Calculations on an O atom (bonded to 4 In; 3.14 Å from the defect) at an O vacancy holding two H (charge 0; as two H on metals; the missing O was bonded to 4 In; nearest metals In at 2.1 Å, In at 2.2 Å, In at 2.4 Å, In at 2.9 Å and In at 3.9 Å) in amorphous In₂O₃ with HSE06 on r2SCAN geometries (remark: such values missed their lab check; a learned potential made the glass) yield a nuclear quadrupole coupling constant C_Q of ¹⁷O of 3.47 MHz.
Calculations on an O atom (bonded to 4 In; 2.97 Å from the defect) at interstitial H (charge +1; as a hydroxyl; nearest metals Ga at 2.7 Å, Ga at 2.7 Å, In at 2.8 Å, In at 2.8 Å and In at 3.0 Å) in amorphous In-Ga-Zn-O (In:Ga:Zn = 4:1:1) with LAK on r2SCAN geometries (remark: such values missed their lab check; a learned potential made the glass) yield a nuclear quadrupole coupling constant C_Q of ¹⁷O of -1.60 MHz.
Calculations on an O atom (bonded to 4 Zn; 3.23 Å from the defect) at an O vacancy (charge +2; the missing O was bonded to 4 Zn; nearest metals Zn at 2.0 Å, Zn at 2.1 Å, Zn at 2.3 Å, Zn at 2.5 Å and Zn at 3.5 Å) in amorphous In-Zn-O with In:Zn = 1:2 with r²SCAN (remark: such values missed their lab check; a learned potential made the glass; includes a lasting rearrangement of the glass) yield a nuclear quadrupole coupling constant C_Q of ¹⁷O of -1.68 MHz and an electric field gradient asymmetry parameter of 0.37.
Calculations on an O atom (bonded to 2 In and 1 Ga at 1.82 to 2.10 Å) in amorphous In-Ga-O with In:Ga = 1:1 (defect-free, quenched sample 6) with r²SCAN (remark: such values missed their lab check; a learned potential made the glass) yield a nuclear quadrupole coupling constant C_Q of ¹⁷O of 4.95 MHz and an electric field gradient asymmetry parameter of 0.20.
Calculations on an O atom (bonded to 1 Ga and 2 Zn; to 1 Ga and 3 Zn without the defect; 1.62 Å from the defect) at interstitial H (charge -1; as a hydroxyl; nearest metals Zn at 2.4 Å, Ga at 2.5 Å, Ga at 2.5 Å, Ga at 2.6 Å and Zn at 3.3 Å) in amorphous In-Ga-Zn-O (In:Ga:Zn = 2:1:3) with r²SCAN (remark: such values missed their lab check; a learned potential made the glass; metals trap two of the electrons, and in HSE06 such forms are almost never as stable as charge +1; includes a lasting rearrangement of the glass) yield a nuclear quadrupole coupling constant C_Q of ¹⁷O of -3.72 MHz and an electric field gradient asymmetry parameter of 0.86.
Calculations on an O atom (bonded to 2 In and 2 Ga; to 1 In and 2 Ga without the defect; 2.23 Å from the defect) at an O vacancy (charge +2; the missing O was bonded to 3 Ga; nearest metals Ga at 2.0 Å, Ga at 2.1 Å, Ga at 2.2 Å, In at 3.2 Å and Ga at 3.7 Å) in amorphous In-Ga-O with In:Ga = 1:2 with LAK on r2SCAN geometries (remark: such values missed their lab check; a learned potential made the glass; includes a lasting rearrangement of the glass) yield a nuclear quadrupole coupling constant C_Q of ¹⁷O of -3.65 MHz.
Calculations on an O atom (bonded to 1 In, 1 Ga and 2 Zn; 2.13 Å from the defect) at an O vacancy holding two H (charge +2; as one H on metal and a hydroxyl; the missing O was bonded to 4 Zn; nearest metals Zn at 1.9 Å, Zn at 1.9 Å, Zn at 2.0 Å, Zn at 2.0 Å and Ga at 3.6 Å) in amorphous In-Ga-Zn oxide (In:Ga:Zn = 5:1:6) with HSE06 on r2SCAN geometries (remark: such values missed their lab check; a learned potential made the glass) yield a nuclear quadrupole coupling constant C_Q of ¹⁷O of -2.86 MHz.
With r²SCAN, we obtain for an O atom (bonded to 2 Ga and 1 Zn; 2.88 Å from the defect) at interstitial H (charge +1; as a hydroxyl; nearest metals Zn at 2.3 Å, Ga at 2.4 Å, Zn at 2.5 Å, Ga at 2.7 Å and Ga at 3.2 Å) in amorphous Ga-Zn-O with Ga:Zn = 2:1 (remark: such values missed their lab check; a learned potential made the glass; includes a lasting rearrangement of the glass) a nuclear quadrupole coupling constant C_Q of ¹⁷O of 6.23 MHz and an electric field gradient asymmetry parameter of 0.16.
Calculations on an O atom (bonded to 2 Ga and 1 Zn; 3.31 Å from the defect) at interstitial H (charge -1; as H on metal; nearest metals Ga at 1.6 Å, Zn at 1.9 Å, Ga at 3.0 Å, Ga at 3.2 Å and Ga at 3.2 Å) in amorphous Ga-Zn-O with Ga:Zn = 5:1 with HSE06 on r2SCAN geometries (remark: such values missed their lab check; a learned potential made the glass; usually not the lowest form at this charge) yield a nuclear quadrupole coupling constant C_Q of ¹⁷O of 5.87 MHz.
Calculations on an O atom (bonded to 1 Ga and 2 Zn; 2.77 Å from the defect) at interstitial H (charge -1; as H on metal; nearest metals Zn at 1.6 Å, Ga at 2.9 Å, In at 3.0 Å, Zn at 3.0 Å and In at 3.5 Å) in amorphous In-Ga-Zn-O (In:Ga:Zn = 2:1:2) with HSE06 on r2SCAN geometries (remark: such values missed their lab check; a learned potential made the glass; usually not the lowest form at this charge) yield a nuclear quadrupole coupling constant C_Q of ¹⁷O of 5.23 MHz.
Calculations on an O atom (bonded to 2 In and 2 Zn; 3.10 Å from the defect) at an O vacancy holding one H (charge +1; as H on metal; the missing O was bonded to 2 In and 1 Zn; nearest metals Zn at 1.9 Å, In at 2.2 Å, In at 2.6 Å, Zn at 2.7 Å and In at 3.3 Å) in amorphous In-Zn-O with In:Zn = 5:1 with r²SCAN (remark: such values missed their lab check; a learned potential made the glass; includes a lasting rearrangement of the glass) yield a nuclear quadrupole coupling constant C_Q of ¹⁷O of -3.58 MHz and an electric field gradient asymmetry parameter of 0.63.
Calculations on an O atom (bonded to 2 In and 1 Zn; to 2 In and 2 Zn without the defect; 1.91 Å from the defect) at an O vacancy (charge +2; the missing O was bonded to 2 In and 1 Ga; nearest metals Ga at 2.3 Å, In at 2.5 Å, In at 2.6 Å, Zn at 2.9 Å and In at 3.1 Å) in amorphous In-Ga-Zn-O (In:Ga:Zn = 3:2:1) with LAK on r2SCAN geometries (remark: such values missed their lab check; a learned potential made the glass; the sign means little, as η is near 1) yield a nuclear quadrupole coupling constant C_Q of ¹⁷O of -4.57 MHz.
Calculations on an O atom (bonded to 2 Ga and 1 Zn; 3.78 Å from the defect) at an O vacancy holding one H (charge +1; as H on metal; the missing O was bonded to 1 In, 1 Ga and 2 Zn; nearest metals Zn at 1.9 Å, Zn at 2.0 Å, Ga at 2.4 Å, In at 2.4 Å and Zn at 2.9 Å) in amorphous In-Ga-Zn-O (In:Ga:Zn = 1:3:6) with HSE06 on r2SCAN geometries (remark: such values missed their lab check; a learned potential made the glass) yield a nuclear quadrupole coupling constant C_Q of ¹⁷O of 5.88 MHz.
With LAK on r2SCAN geometries, we obtain for an O atom (bonded to 1 In, 1 Ga and 2 Zn; 3.17 Å from the defect) at an O vacancy with one H 4.0 Å away (charge -1; as H on metal; the missing O was bonded to 1 In, 1 Ga and 1 Zn; the metals nearest to the vacant site are Ga at 1.4 Å, In at 1.7 Å, Zn at 2.2 Å, Zn at 3.3 Å and In at 3.5 Å) in amorphous InGaZnO4 (remark: such values missed their lab check; a learned potential made the glass; metals trap two of the electrons, and in HSE06 such forms are almost never as stable as charge +1) a nuclear quadrupole coupling constant C_Q of ¹⁷O of 3.11 MHz.
Calculations on an O atom (bonded to 1 In and 2 Ga; 3.44 Å from the defect) at interstitial H (charge +1; as a hydroxyl; nearest metals Ga at 2.3 Å, In at 2.8 Å, Ga at 3.0 Å, Zn at 3.1 Å and Ga at 3.2 Å) in amorphous In-Ga-Zn oxide (In:Ga:Zn = 1:4:1) with r²SCAN (remark: such values missed their lab check; a learned potential made the glass; includes a lasting rearrangement of the glass) yield a nuclear quadrupole coupling constant C_Q of ¹⁷O of 5.28 MHz and an electric field gradient asymmetry parameter of 0.44.
Calculations on an O atom (bonded to 1 Ga and 2 Zn; 2.86 Å from the defect) at an O vacancy (charge +2; the missing O was bonded to 1 Ga and 3 Zn; nearest metals Zn at 2.1 Å, Zn at 2.3 Å, Zn at 2.5 Å, Ga at 3.1 Å and Zn at 3.3 Å) in amorphous Ga-Zn-O with Ga:Zn = 1:2 with HSE06 on r2SCAN geometries (remark: such values missed their lab check; a learned potential made the glass; includes a lasting rearrangement of the glass) yield a nuclear quadrupole coupling constant C_Q of ¹⁷O of 6.12 MHz.
With HSE06 on r2SCAN geometries, we obtain for an O atom (neighbours Zn at 1.93 Å (which has 4 O), Zn at 1.95 Å (4 O), Zn at 1.99 Å (4 O), Zn at 2.04 Å (3 O); 2.34 Å from the defect) at an O vacancy holding one H (charge -1; as H on metal; the missing O was bonded to 1 In and 3 Zn; nearest metals Zn at 1.6 Å, Zn at 1.9 Å, In at 2.1 Å, Zn at 2.5 Å and Zn at 3.1 Å) in amorphous In-Zn oxide (In:Zn = 1:5) (remark: such values missed their lab check; a learned potential made the glass; it may ionize in a larger cell; metals trap two of the electrons, and in HSE06 such forms are almost never as stable as charge +1) a nuclear quadrupole coupling constant C_Q of ¹⁷O of -1.36 MHz and an electric field gradient asymmetry parameter of 0.54.
Calculations on an O atom (bonded to 4 In; 3.40 Å from the defect) at an O vacancy holding one H (charge -1; as H on metal; the missing O was bonded to 3 In; nearest metals In at 1.7 Å, In at 2.3 Å, In at 2.5 Å, In at 3.0 Å and In at 3.0 Å) in amorphous In-Zn oxide (In:Zn = 2:1) with HSE06 on r2SCAN geometries (remark: such values missed their lab check; a learned potential made the glass; the structure isn't a minimum in HSE06; it may ionize in a larger cell; metals trap two of the electrons, and in HSE06 such forms are almost never as stable as charge +1) yield a nuclear quadrupole coupling constant C_Q of ¹⁷O of 2.58 MHz.
Calculations on an O atom (bonded to 1 In and 2 Ga; 3.56 Å from the defect) (the higher in coupling of 2 such) at an O vacancy holding one H (charge +1; as H on metal; the missing O was bonded to 3 Ga; nearest metals Ga at 1.8 Å, Ga at 1.9 Å, Ga at 2.2 Å, Ga at 3.6 Å and Ga at 3.8 Å) in amorphous In-Ga-O with In:Ga = 1:5 with HSE06 on r2SCAN geometries (remark: such values missed their lab check; a learned potential made the glass) yield a nuclear quadrupole coupling constant C_Q of ¹⁷O of 5.79 MHz.
Calculations on an O atom (bonded to 3 Ga; 2.36 Å from the defect) at an O vacancy (charge +2; the missing O was bonded to 3 Ga; nearest metals Ga at 1.9 Å, Ga at 2.1 Å, Ga at 2.4 Å, Ga at 3.5 Å and Ga at 3.5 Å) in amorphous Ga₂O₃ with LAK on r2SCAN geometries (remark: such values missed their lab check; a learned potential made the glass) yield a nuclear quadrupole coupling constant C_Q of ¹⁷O of -3.82 MHz.
Calculations on an O atom (bonded to 1 Ga and 3 Zn; 3.99 Å from the defect) at an O vacancy holding one H (charge -1; as H on metal; the missing O was bonded to 1 Ga and 2 Zn; nearest metals Zn at 1.5 Å, Zn at 2.1 Å, Ga at 2.7 Å, Ga at 2.9 Å and Ga at 3.4 Å) in amorphous Ga-Zn-O with Ga:Zn = 1:1 with r²SCAN (remark: such values missed their lab check; a learned potential made the glass; metals trap two of the electrons) yield a nuclear quadrupole coupling constant C_Q of ¹⁷O of 4.15 MHz and an electric field gradient asymmetry parameter of 0.51.
With LAK on r2SCAN geometries, we obtain for an O atom (bonded to 2 In and 2 Zn; 3.07 Å from the defect) at an O vacancy holding two H (charge 0; as two H on metals; the missing O was bonded to 1 In, 1 Ga and 2 Zn; nearest metals Ga at 1.8 Å, Zn at 2.1 Å, In at 2.4 Å, Zn at 2.6 Å and Ga at 3.3 Å) in amorphous In-Ga-Zn-O (In:Ga:Zn = 1:1:4) (remark: such values missed their lab check; a learned potential made the glass; the sign means little, as η is near 1) a nuclear quadrupole coupling constant C_Q of ¹⁷O of 2.27 MHz.
With HSE06 on r2SCAN geometries, we obtain for an O atom (bonded to 2 In and 1 Ga; 3.03 Å from the defect) at interstitial H (charge +1; as a hydroxyl; nearest metals Ga at 2.4 Å, In at 2.6 Å, Ga at 2.8 Å, Ga at 2.9 Å and In at 3.0 Å) in amorphous In-Ga oxide (In:Ga = 2:1) (remark: such values missed their lab check; a learned potential made the glass) a nuclear quadrupole coupling constant C_Q of ¹⁷O of 5.59 MHz.
Calculations on an O atom (bonded to 2 In and 1 Zn; 3.92 Å from the defect) at an O vacancy with one H 2.9 Å away (charge -1; as H on metal; the missing O was bonded to 2 In, 1 Ga and 1 Zn; the metals nearest to the vacant site are Ga at 1.6 Å, In at 1.9 Å, Zn at 2.3 Å, In at 2.3 Å and Zn at 3.0 Å) in amorphous In-Ga-Zn-O (In:Ga:Zn = 2:1:1) with LAK on r2SCAN geometries (remark: such values missed their lab check; a learned potential made the glass; it may ionize in a larger cell; metals trap two of the electrons, and in HSE06 such forms are almost never as stable as charge +1) yield a nuclear quadrupole coupling constant C_Q of ¹⁷O of 4.95 MHz.
Calculations on an O atom (bonded to 2 In and 1 Ga; 2.85 Å from the defect) at interstitial H (charge -1; as H on metal; nearest metals In at 2.0 Å, In at 2.0 Å, Zn at 2.6 Å, Zn at 3.0 Å and Ga at 3.2 Å) in amorphous In-Ga-Zn-O (In:Ga:Zn = 5:1:3) with r²SCAN (remark: such values missed their lab check; a learned potential made the glass; usually not the lowest form at this charge; the sign means little, as η is near 1) yield a nuclear quadrupole coupling constant C_Q of ¹⁷O of -2.99 MHz and an electric field gradient asymmetry parameter of 0.99.
With HSE06 on r2SCAN geometries, we obtain for an O atom (bonded to 3 In and 2 Zn; 3.73 Å from the defect) at interstitial H (charge -1; as a hydroxyl; nearest metals Zn at 2.6 Å, In at 2.8 Å, Ga at 2.8 Å, In at 2.8 Å and Zn at 2.9 Å) in amorphous In-Ga-Zn-O (In:Ga:Zn = 3:1:2) (remark: such values missed their lab check; a learned potential made the glass; it may ionize in a larger cell; metals trap two of the electrons, and in HSE06 such forms are almost never as stable as charge +1) a nuclear quadrupole coupling constant C_Q of ¹⁷O of 2.33 MHz.
With HSE06 on r2SCAN geometries, we obtain for an O atom (bonded to 4 Zn at 1.93 to 2.05 Å) in amorphous Ga-Zn-O with Ga:Zn = 1:5 (defect-free, quenched sample 5) (remark: such values missed their lab check; a learned potential made the glass) a nuclear quadrupole coupling constant C_Q of ¹⁷O of 2.93 MHz.
Calculations on an O atom (bonded to 4 In at 2.19 to 2.32 Å) in amorphous In-Ga-Zn-O (In:Ga:Zn = 10:1:1) (defect-free, quenched sample 5) with r²SCAN (remark: such values missed their lab check; a learned potential made the glass) yield a nuclear quadrupole coupling constant C_Q of ¹⁷O of 2.81 MHz and an electric field gradient asymmetry parameter of 0.50.
With r²SCAN, we obtain for an O atom (bonded to 2 In and 1 Ga; 3.39 Å from the defect) at interstitial H (charge +1; as a hydroxyl; nearest metals In at 2.7 Å, In at 2.7 Å, In at 2.8 Å, Ga at 3.1 Å and In at 3.5 Å) in amorphous In-Ga-O with In:Ga = 3:1 (remark: such values missed their lab check; a learned potential made the glass) a nuclear quadrupole coupling constant C_Q of ¹⁷O of 5.38 MHz and an electric field gradient asymmetry parameter of 0.33.
Calculations on an O atom (bonded to 2 In, 1 Ga and 1 Zn at 1.92 to 2.18 Å) in amorphous In-Ga-Zn-O (In:Ga:Zn = 1:2:1) (defect-free, quenched sample 7) with HSE06 on r2SCAN geometries (remark: such values missed their lab check; a learned potential made the glass; the sign means little, as η is near 1) yield a nuclear quadrupole coupling constant C_Q of ¹⁷O of 1.69 MHz.